fcc Rh(111) / ~10 Å melt-quenched TiN / fcc Rh(111) junction, lowest total energy among 3 small samples, order bottom to top, close-packed directions parallel, twinned leads | r2SCAN (remark: a learned potential made the glass; the film is partly ordered) | net Bader charge per area of the lower Rh -6.0 e/nm² | net Bader charge per area of the TiN 10.0 e/nm² | net Bader charge per area of the upper Rh -4.0 e/nm²